Calculations on Y replacing Zn in indium gallium zinc oxide (ZnInGaO4) (R3m, No. 160) (ordered structure, charge state +1, phonon-carrier scattering neglected, directionally averaged) with PBEsol (partly with r2SCAN force constants) + T-matrix and Boltzmann transport (remark: the same calculation in r2SCAN missed its lab check on dopants that give free carriers; the defect's scattering is probably a little low; the real, disordered material conducts heat much less well) yield a defect density threshold for 50% suppression of κ_ph at T = 300 K of 9.3e+20 per cm³.

Calculations on the reaction O-H* + ZnEt2 → O-ZnEt* + C2H6 (first ligand exchange) on hydroxylated hexagonal-phase La2O3 (0001) (OH coverage = 10.0 nm⁻²) (surface cell area 1.20 nm²) with RPBE//r2SCAN+rVV10 (remark: r2SCAN+rVV10 missed its lab check on barriers) yield a forward reaction barrier from the adsorbed state of 0.65 eV, a saddle-point energy relative to the separated reactants of 1.13 eV, an activation energy of the reverse reaction starting from the adsorbed products of 1.85 eV and an overall energy barrier including desorption (largest rise from any state to a later one) of 1.13 eV.

Calculations on F on O's site next to a vacancy of Si in HfSiO4 (I41/amd) (charge -3) with DFT (r2SCAN) yield a Q_O (Bader, single atom at r = 3.2 Å from the defect centre) of -1.50 e, a Q_Hf (Bader, single atom at r = 3.2 Å from the defect centre) of 2.68 e, a Q_Si (Bader, single atom at r = 3.3 Å from the defect centre) of 3.19 e, an average net Bader charge of 2 oxygen atoms at a distance of 3.6 Å from the defect centre of -1.49 e, an average net Bader charge of 3 hafnium atoms at a distance of 3.9 Å from the defect centre of 2.66 e and a Q_O (Bader, single atom at r = 4.2 Å from the defect centre) of -1.49 e.

With RPBE//rev-vdW-DF2, we obtain for RhCl3 adsorbed on the C2H5-precovered (4.9 nm⁻²), Al/Rh-terminated RhAl(110) surface (1.01 nm² surface supercell) (remark: the same calculation in rev-vdW-DF2 missed its lab check on clean surfaces; an adsorbed state may be short-lived; it may split as it lands) an adsorption energy relative to that on the clean surface (positive = destabilized) of 2.02 eV.

With r2SCAN+rVV10, we obtain for a surface Zr atom (bonded to 6 O, and to Cl of the adsorbate; 1.5 Å below the adsorbate-free surface's top heavy atom; one of 2 alike) beside intact adsorbed TiCl4 on hydroxylated (-111) surface of monoclinic ZrO2 with 4.5 bridging OH groups per nm² (surface coverage 0.75 nm⁻²) (remark: a bond of the surface opens) a minimum bond distance r_min(Zr–O) of 2.03 Å, a longest Zr–O bond of 2.29 Å and a Zr–Cl bond length to the adsorbate of 2.90 Å.

With DFT-PBEsol, we obtain for HfO2 (polar orthorhombic, No. 29) doped with Ba and Mo on 3.12% and 3.12% of the cation sites respectively (σ = 0, Hf30BaMoO64 SQS (one configuration), monodomain, direction 1 = longest axis, direction 3 = +P defined from the fluorite structure) (remark: not checked against measurements; functionals disagree widely) an e33 piezoelectric coefficient of -1.60 C/m².

With hybrid DFT (HSE06), we obtain for Ga on a lattice site adjacent to Au on a lattice site in silicon (Si) (most stable geometry for each charge state) a relaxation volume ΔV_rel of the +1 charge state, Fermi energy at the valence band edge of 7.1 Å^3, a ΔV_rel (q = +1, E_F = E_C) of 4.3 Å^3, a lower bound over defect orientations of the formation energy change per unit tensile biaxial strain in the (001) plane, charge +1, Fermi level at VBM of -74 meV/%, a (dE_f/dε_∥)_max over orientations, (001) biaxial strain, tension positive, q = +1, E_F = E_VBM of -17 meV/%, a strain derivative of the defect formation energy for uniaxial stress along [110] (tensile strain positive), charge state +1, E_F at the VBM, minimum over defect orientations of -70 meV/% and a formation energy change per unit tensile strain under [110] uniaxial stress, highest value over orientations, q = +1, E_F at the valence band maximum of 5 meV/%.

With DFT (r2SCAN), we obtain for interstitial oxygen near the interface between Si4O5N2 and Si(001) (5.4 Å into the Si from interface 1, bonded to 2 Si at charge 0) (remark: one site in one model; shallow levels aren't counted) a stable charge q for E_V ≤ E_F ≤ E_C of Si of 0.00 e.

Calculations on a free-standing Hf0.5Zr0.5O2 slab (parent phase: tetragonal P42/nmc, orientation: (110), cation layers: 6) (Miller indices referred to a 3.6 × 3.6 × 5.2 Å cell, alternating Hf and Zr planes, 1 O each replaced by 2 Cl per surface per 26 Å² cell) with r2SCAN+rVV10 (remark: not checked against measurements; the film left that phase as it relaxed, and what it became depends on the search) yield a mean Bader charge of the cations in cation layer 1 from the higher-vacuum-level face of 2.54 e, a mean Bader charge of the cations in cation layer 2 from the higher-vacuum-level face of 2.66 e, a mean Bader charge of the cations in cation layer 3 from the higher-vacuum-level face of 2.66 e, a mean Bader charge of the cations in cation layer 4 from the higher-vacuum-level face of 2.66 e, a mean Bader charge of the cations in cation layer 5 from the higher-vacuum-level face of 2.66 e and a mean Bader charge of the cations in cation layer 6 from the higher-vacuum-level face of 2.55 e.

Calculations on a freestanding (110) thin film (t = 1.3 nm) of scandium trialuminide (Al3Sc) (Pm-3m, No. 221) (9-atomic-layer slab, Al termination on both surfaces, ordered O overlayer adsorbed on the upper one at a coverage of 4.2 atoms/nm²) with PBEsol on rescaled r2SCAN geometries (remark: this method missed its lab check on elements' work functions) yield a mean work function φ (upper and lower surfaces) of 4.05 eV.

Calculations on CH2C(O)CHCCH* dissociation to CH2CCHCCH* and O* on the Al/Ir-terminated IrAl(110) surface at a preadsorbed Al coverage of 11.7 nm⁻² (1.02 nm² surface supercell) with harmonic transition-state theory on RPBE//rev-vdW-DF2 (remark: the surface itself rearranges; an adsorbed state may be short-lived) yield a 300 °C reverse rate constant per site at unit coverages, log10(k/s⁻¹) of -2.7.

With DFT (r2SCAN), we obtain for an additional antimony atom in the amorphous Ti35Al15N50 matrix (geometry-optimized from the largest cavities, site average) (remark: not checked against measurements; a learned potential made the glass) a heat of solution relative to bulk Sb of 1.71 eV.

Calculations on F replacing O adjacent to Ca replacing La in rhombohedral lanthanum aluminate (R-3c, No. 167) (charge 0, atom: O with 2 Al at 1.88 to 1.89 Å, 1 Ca at 2.52 Å and 3 La at 2.56 to 2.78 Å, 2.5 Å from the defect) with HSE06 ΔSCF on r2SCAN geometries (remark: such values missed their lab check) yield an O 1s core-level shift relative to the perfect crystal of -0.08 eV.

Calculations on Zn replacing C in 4H-silicon carbide (polytype 4H, h site of the C sublattice, defect charge -1, spin moment 1 μ_B) with HSE06 (partly with r2SCAN force constants) + T-matrix (remark: not checked against measurements; the defect's scattering is probably a little low; a charged defect's resonance can depend on the cell's size; leaves out scattering by the defect's spin or reorientation; rough, as its electronic state depends on the k-points) yield a lowest phonon scattering resonance frequency (sharp or broad) from phase-shift analysis of 2.8 THz.

Calculations on an In atom (neighbours O at 2.02, 2.06, 2.14, 2.15 and 2.25 Å; nearest metal In at 3.26 Å; 4.81 Å from the defect) at an O vacancy with one H 3.5 Å away (charge 0; as H on metal; the missing O was bonded to 1 In, 1 Ga and 2 Zn; the metals nearest to the vacant site are In at 1.7 Å, In at 2.2 Å, In at 2.3 Å, Zn at 2.9 Å and Ga at 3.4 Å) in amorphous In-Ga-Zn-O (In:Ga:Zn = 4:2:3) with LAK on r2SCAN geometries (remark: not checked against measurements; a learned potential made the glass; the isotropic part lacks core polarization; this form is never the stable one in HSE06) yield an isotropic hyperfine constant A_iso of ¹¹⁵In of 68.9 MHz, a principal ¹¹⁵In hyperfine coupling constant of least magnitude of 66.4 MHz, a principal hyperfine parameter A_ii of ¹¹⁵In (second largest in magnitude) of 66.6 MHz and a ¹¹⁵In hyperfine coupling tensor principal component (largest in magnitude) of 73.7 MHz.

Calculations on the band of the scissor of BH2 bonded to two Ge (one mode per cell) at the reacting site after the step B2H6(g) → BH3* + BH3(g) (at two bonded surface atoms (bare Ge and bare Ge)) on otherwise H-passivated (110) surface of Ge (1.4 nm² supercell) with r2SCAN+rVV10 (remark: the product may have lower forms) yield a harmonic frequency ω of 1060 cm^-1 and a harmonic frequency of the deuterated isotopologue (D replacing H) of 788 cm^-1.

Calculations on the product complex of the gas-phase ligand exchange Ni(tmeda)Cl2 + SiH2I2 → Ni(tmeda)ClI + SiH2ClI (triplet; tmeda: tetramethylethylenediamine) with ωB97X-D3(BJ) yield an interatomic distance R(Ni-Cl) for the bond cleaved during the reaction of 3.45 Å, a Mayer bond order of the Ni–Cl bond broken in the reaction of 0.04, an interatomic distance R(Si-I) for the bond cleaved during the reaction of 3.67 Å, a Mayer bond order of the Si–I bond broken in the reaction of 0.07, a nickel–iodine distance for the bond that the reaction forms of 2.53 Å and a Ni-I Mayer bond order (bond formed by the reaction) of 0.86.

Calculations on a surface Hf atom (bonded to 6 O, and to N of the adsorbate; 1.4 Å below the adsorbate-free surface's top heavy atom) beside intact adsorbed Ta(NMe2)5 on a-HfO2 functionalized with OH at 6.7 groups/nm² (surface coverage 0.84 nm⁻²) with PBEsol ΔSCF on r2SCAN+rVV10 geometries (remark: its lab check passed, but had no case like this; one small patch, and a learned potential made the glass; a bond of the surface opens; less sure for a transition metal in a compound) yield a Hf 4f7/2 core-level shift with respect to the substrate line of 0.46 eV.

With HSE06-D3(BJ)//r2SCAN+rVV10, we obtain for the etch step (*NH)2(*O)Si(OH) + HF(g) + H2O(g) → (*NH)2SiF(OH) + *OH + H2O(g) (HF breaking the Si-O back bond, with H2O as the proton's relay) on amorphous Si2N2O with 1.7 NH2, 3.4 OH and 3.4 NH per nm² (at the Si that starts bonded to O at 1.62, O at 1.66, N at 1.70 and N at 1.73 Å, whose 1.66 Å bond breaks, 1.18 nm² cell) (remark: not checked against measurements; one patch of a glass that a learned potential made; one site of one small amorphous model; the surface is metastable, as it has a lower form) an E_coads (both molecules before reaction, negative when bound) of -1.50 eV.

With DFT-PBEsol, we obtain for polar orthorhombic HfO2 (space group 29) with cation-site Sc at 6.25% and compensating O vacancies on 1.56% of the O sublattice (ε = -1% (biaxial), (001) film, Hf30Sc2O63 SQS supercell, uniform P reversal, oxygen moving across the cation planes via a Pbcm structure) (remark: the same calculation in r2SCAN+rVV10 missed its lab check; real films switch at far lower fields) an intrinsic E_c from the steepest slope of the path (forward) of 20.9 MV/cm and an ideal coercive field from the steepest point of the switching energy profile, backward of 21.2 MV/cm.

Calculations on HCOOH on the fluorinated rutile TiO2(110) surface carrying 5.2 terminal and 5.2 bridging F atoms per nm² (adsorbed without dissociation, 0.87/nm²) with r2SCAN+rVV10 (remark: the surface is metastable, as it has a lower form) yield a d_min(O_ads-Ti_surf) of 2.15 Å, a shortest H···F hydrogen-bond distance (adsorbate O-H donor) of 1.56 Å, a largest adsorption-induced change in C-O bond length of -0.056 Å, a largest adsorption-induced change in O-H bond length of 0.028 Å and a largest adsorption-induced change in C-H bond length of -0.005 Å.

With DFT (r2SCAN), we obtain for a Si dangling bond (backed by three O) with Al in place of the Si near the interface of SiO2 on Si(110) (in the amorphous SiO2, 4.3 Å away from interface 2) (remark: one site in one model; not checked against measurements) a passivation reaction energy (negative if exothermic) exchanging atoms with fcc Al and Si (Fermi level at mid-gap of Si) of -1.55 eV.

Calculations on gaseous P(SMe)3 (name: tris(methanethiolato)phosphine) with binary-encounter-Bethe (BEB) theory on G0W0 levels//ωB97X-D3(BJ) (remark: not checked against measurements) yield an electron energy at the ionization cross section maximum of 62 eV.

Calculations on the band of the antisymmetric Ru-B stretch of B bonded to three Ru (the lower in wavenumber of 2 such; one mode per cell) at the reacting site after the step BH3 → BH2* + H* on pristine Ru(0001) slab (1.0 nm² supercell) with r2SCAN+rVV10 (remark: not checked against measurements; the product may have lower forms) yield an out-of-plane IR intensity per cell of 0.5 km/mol.

With r2SCAN+rVV10//rev-vdW-DF2, we obtain for SiH2Cl adsorbed on the PF3-precovered (2.6 nm⁻²), Ni/Si-terminated NiSi(111) surface (1.16 nm² surface supercell) (remark: the same calculation in rev-vdW-DF2 missed its lab check on clean surfaces) a formation energy referenced to gas-phase SiH4, HCl and H2 of -1.92 eV and an adsorption energy relative to that on the clean surface (positive = destabilized) of -0.04 eV.

With HSE06 ΔSCF on r2SCAN geometries, we obtain for an In atom (neighbours O at 2.08, 2.12, 2.13, 2.33 and 2.38 Å; H at 1.93 Å; nearest metal In at 3.12 Å; 1.93 Å from the defect) at an O vacancy holding one H (charge +1; as H on metal; the missing O was bonded to 3 In and 1 Ga; nearest metals In at 2.1 Å, In at 2.3 Å, In at 2.3 Å, Ga at 2.4 Å and Ga at 3.7 Å) in amorphous In-Ga-Zn oxide (In:Ga:Zn = 3:2:1) (remark: not checked against measurements; a learned potential made the glass; without the cell's charged background, about 0.2 eV higher per unit of positive charge) a ΔBE(In 3d) relative to the In mean in the defect-free film of 0.13 eV.

Calculations on gaseous GaH2(NEt2) (name: (diethylamido)dihydridogallium) with binary-encounter-Bethe (BEB) theory on G0W0 levels//ωB97X-D3(BJ) (remark: this method missed its lab check) yield a maximum total EI cross section of 18.3 Å².

With transition-state theory with Eckart tunneling on PW6B95-D3(BJ)//ωB97X-D3(BJ), we obtain for the vapor-phase oxidative addition (OA) step MoI4 + CH4 → MoH(CH3)I4 (remark: the same calculation in ωB97M-V missed its lab check on rates; needs a change of spin, so may be far slower; may be far slower at low pressure; a path in another spin may be far faster) a log10 of the high-pressure-limit rate constant (cm³ molecule⁻¹ s⁻¹) for the singlet pathway at 100 °C of -41.8, a log10 of the high-pressure-limit rate constant (cm³ molecule⁻¹ s⁻¹) for the singlet pathway at 200 °C of -35.6, a log10 of the high-pressure-limit rate constant (cm³ molecule⁻¹ s⁻¹) for the singlet pathway at 300 °C of -31.6 and a log10 of the high-pressure-limit rate constant (cm³ molecule⁻¹ s⁻¹) for the singlet pathway at 400 °C of -28.7.

With r2SCAN with HSE06 band edges, we obtain for Pd replacing Y in YAl3N4 (Cm, No. 8) (ordered phase of the alloy) (remark: a charge may not be stable) a lowest charge state that is stable of -3 e.

With r2SCAN on r2SCAN+rVV10 geometries, we obtain for intact adsorbed MeOH on bare zinc-blende ZnS(110) (coverage 0.82 per nm²) an adsorbate-induced VL shift vs. the surface before adsorption of -0.54 eV.

With r2SCAN-D4//ωB97X-D3(BJ), we obtain for the ligand-exchange pathway from GaH(CH3)2 + BH3 to GaH2(CH3) + BH2CH3 in the gas phase (remark: not checked against measurements) a H(products) − H(reactants) at 298 K of -26.4 kJ/mol.

With rev-vdW-DF2//r2SCAN+rVV10, we obtain for the ligand transfer O* + GeF4 → O-GeF3* + F*, which hands F to a top Mo atom (originally bonded to 6 O) on clean α-MoO3(010) surface (surface unit cell of 1.29 nm²) (remark: not checked against measurements; the slab may be too thin) a reactant adsorption energy before reaction (negative means binding) of -0.22 eV and a reaction energy ΔE_r from the isolated reactants to the product of 0.43 eV.